Calculated properties

[HSE06] an O vacancy near the interface of amorphous SiO2 on β-Ga2O3(-201), 1.0 Å into the β-Ga2O3 from interface 1 (remark: one site in one model; a metastable level; a nearby site is lower; a lower state of another sort isn't counted; this method missed its lab check): ε(+2/+1) above the β-Ga2O3 valence band maximum = 2.64 eV
[r²SCAN] amorphous InGaZnO4 generated with a cooling rate of 3 K/ps, Ga atom (neighbours O at 1.84, 1.84 and 1.87 Å; H at 1.62 Å; nearest metal Ga at 3.01 Å; 1.62 Å from the defect) at an O vacancy holding one H (charge 0; as H on metal; the missing O was bonded to 1 In, 1 Ga and 2 Zn; nearest metals Ga at 2.0 Å, In at 2.1 Å, Zn at 2.1 Å, Ga at 2.9 Å and Zn at 3.3 Å) (remark: a learned potential made the glass; this form is never the stable one in HSE06): s-channel spin population in the atom's projector augmented-wave sphere = 0.007 electrons, spin-up minus spin-down p occupancy of the atom's PAW sphere = 0.009 electrons, d spin density integrated over the atom's PAW sphere = 0.001 electrons
[HSE06] HfZrO4 (Pc, monoclinic), F incorporated on the O sublattice paired with Ga incorporated on the Hf sublattice, polar orthorhombic phase, Hf and Zr in alternate (001) planes, charge -1, spin 1/2, on the O site with 2 Hf and 1 Zr at a mean 2.11 Å, about C1 symmetry, nucleus: Hf with 7 O at 2.04 to 2.26 Å, 3.5 Å from the atom with the most spin (remark: this charge is never the stable one): integrated spin magnetization in the atom's Voronoi volume = 0.006 electrons, d-projected spin magnetization within the atom's PAW sphere = 0.006 electrons
[r²SCAN] GaAs (F-43m), ordered alloy with Sn on 1 of 8 Ga sites, neutral Ga7SnAs8 cell of symmetry F-43m, in tension along [111], other stresses relaxed: Cauchy stress at 15% tensile strain = 10.8 GPa, Cauchy stress at 16.4% tensile strain = 10.9 GPa, Cauchy stress at 17.5% tensile strain = 10.9 GPa, Cauchy stress at 18.1% tensile strain = 10.7 GPa, Cauchy stress at 18.8% tensile strain = 10.4 GPa, Cauchy stress at 20% tensile strain = 9.24 GPa
[rev-vdW-DF2] bare Ag(111) surface, ordered monolayer of the phosphonic acid C7H9O3P (R-PO(OH)2 → RPO3H* + ½ H2, R = benzyl), molecules packed at 3.47 per nm², 1 to a cell (remark: this kind of calculation missed its lab check; such tilts were far too large): chain tilt angle from the surface normal = 65 °
[HSE06 (relaxed in HSE06)] O at an interstitial site in a-Ga2O3, at a site where it rests at charge 0 as a peroxide ion, with O bonded to Ga at 1.93 Å, Ga at 1.95 Å, and O bonded to Ga at 1.93 Å, Fermi level at the conduction band minimum, against ½O2 (remark: a learned potential made the glass; not checked against measurements, and a related check on crystals missed; one site in one model; includes a lasting rearrangement of the glass): E_form, charge state -1 = -0.24 eV, E_form, charge state -2 = -2.22 eV
[r²SCAN] a-GaZnO (Ga:Zn = 5:1), O atom (bonded to 3 Ga; 3.18 Å from the defect) at interstitial H (charge -1; as a hydroxyl; nearest metals Ga at 2.4 Å, Ga at 2.5 Å, Ga at 2.8 Å, Ga at 3.0 Å and Ga at 3.2 Å) (remark: not checked against measurements; a learned potential made the glass; metals trap two of the electrons; includes a lasting rearrangement of the glass; without the cell's charged background, about 0.2 eV higher per unit of positive charge; with the core hole its sign may differ): initial-state chemical shift of the O 1s binding energy from its mean in the defect-free film = -0.41 eV, initial-state O 1s core-level binding energy shift relative to the same atom in the defect-free structure = -0.06 eV
[LDA on r2SCAN+rVV10 geometries] shorted metal-ferroelectric-metal structure of Pca2_1 Hf0.5Zr0.5O2(001) with Mo(110) as top and bottom electrodes, N = 8 cation planes, ordered alloy, bcc Mo strained to the film, abrupt monodomain model, polarization counted from cubic fluorite, pointing away from the bottom interface, one added O between cation planes 2 and 3 counted up from the bottom, one per 79 Å², neutral supercell (remark: not checked against measurements): formation energy of the inserted oxygen atom relative to O2 at 0 K, uncorrected = 0.85 eV
[r²SCAN] amorphous In2O3, In atom (bonded to 6 O; 3.62 Å from the defect) at two interstitial H from a split H2 (charge 0; as one H on metal and a hydroxyl; the metals nearest to either H are In at 1.9 Å, In at 2.1 Å, In at 2.6 Å, In at 2.6 Å and In at 3.1 Å) (remark: not checked against measurements; a learned potential made the glass; includes a lasting rearrangement of the glass; with the core hole its sign may differ): initial-state chemical shift of the In 1s binding energy from its mean in the defect-free film = -0.22 eV, initial-state In 1s core-level binding energy shift relative to the same atom in the defect-free structure = -0.11 eV
[r²SCAN] monoclinic HfO2 (P21/c), Sc on Hf's site next to Si on Hf's site, in its lowest form at each charge (remark: not checked against measurements): relaxation volume at charge -1, Fermi level at the top of the valence band = 2.1 Å³, defect relaxation volume in charge state -1 at EF = E_CBM = 1.2 Å³, dΔE_f/dε for (001) in-plane biaxial strain (positive in tension), q = -1, εF = 0 at the VBM = 53 meV/%, formation energy change per unit tensile strain under [100] uniaxial stress, q = -1, EF at the valence band maximum = -95 meV/%
[r2SCAN molecular dynamics] clean Cu(111) surface, one impact of a neutral 50 eV Ar atom, approach at 75° from perpendicular, extrapolated incoming path passing two first-layer Cu atoms at 1.68 and 0.98 Å, target temperature 0 K, depth increasing inward from the highest host atom (remark: one trajectory, not a mean): nearest-neighbor distance dNN of the projectile at 145.8 fs = 4.28 Å
[harmonic transition-state theory on rev-vdW-DF2] the reaction TiF4* + Si* → TiF3* + SiF* on Si/Ti-terminated Ti5Si3(0001) (remark: this method missed its lab check on barriers; the program warned about an electronic state; a lower path, on which other bonds change too, may exist): log10 of the forward reaction rate per site in s⁻¹ at unit coverages and 200 °C = -1.5, log10 of the forward reaction rate per site in s⁻¹ at unit coverages and 300 °C = 1.0, log10 of the forward reaction rate per site in s⁻¹ at unit coverages and 400 °C = 2.8, log10 of the reverse rate constant in s⁻¹ at 300 °C, per site at unit coverages = 0.6